DFT results

* wurtzite GaN [P63mc], Cd on Ga's site, charge 0, spin 1/2, about Cs symmetry, nucleus: Cd with 4 N at 2.14 to 2.26 Å, part of the defect, 2.26 Å from the atom with the most spin: DD-PBE0 on HSE06 geometries (remark: the isotropic part lacks core polarization) ¹¹¹Cd isotropic hyperfine coupling constant 362 MHz, anisotropic ¹¹¹Cd hyperfine coupling constant b (A∥ = a + 2b) -43.2 MHz